Crystal & Space group & Method & Result \\
\hline
SrSeS2 & C2/c & r2SCAN+rVV10 & d_NN(Se–S) 2.23 angstrom; d_NN(Sr–S) 2.95 angstrom \\
GdHI₂ & P6₃/mmc & r2SCAN+rVV10 & largest sphere-integrated spin magnetisation 6.89 μB \\